DFT results

tetragonal Y2AlGaO4S2 in #107; hybrid DFT (HSE06); Γ-point frequency of the computational cell's topmost phonon branch: 691.1 cm-1; mixing enthalpy with respect to P4mm YAlO2S and P4mm YGaO2S: 1.260 meV atom⁻¹